First-principles data

When intact adsorbed NO on clean Cu(100) (coverage 0.99 per nm²) is calculated with r2SCAN on r2SCAN+rVV10 geometries, the post-adsorption work function φ is 4.90 eV.